First-principles data

r2SCAN+rVV10 predicts that a Hf atom (in C6H16HfN2O; bonded to O and 2 N, and to 2 O of the surface) of the adsorbed product of the step O-Hf(NEtMe)3* + O → O-HfO(NEtMe)2* + NEtMe (earlier: Hf(NEtMe)4 binds at O-H and loses NEtMe as HNEtMe) on α-cristobalite SiO$_2$(101) slab with single (Q3) silanols at a coverage of 4.9 nm⁻² (surface coverage 0.61 nm⁻²) (remark: the product may have lower forms) has a r(Hf-O) of 1.87 angstrom, a smallest bond length d(Hf–N) of 2.05 angstrom, a longest Hf–N bond of 2.16 angstrom, a shortest Hf(adsorbate)–O(surface) bond length of 2.00 angstrom, a d$_{max}$(Hf–O) to the surface of 2.43 angstrom and a vertical position with respect to the top non-H surface atom prior to adsorption of 1.1 angstrom.